Simulation summary

Compound, Symmetry, Functional, Remark, Excess enthalpy over a mechanical mixture of P-3m1 HfSe2 and P-3m1 HfTe2 [meV/atom]
HfTeSe, "C2/m, no. 12", HSEsol, doubtful: it includes the strain energy of another functional's geometry, 3.081